Simulation summary

DFT-PBE run on Si3C2 in R-3m finished: cell parameter a = 3.168 angstrom, c = 41.13 angstrom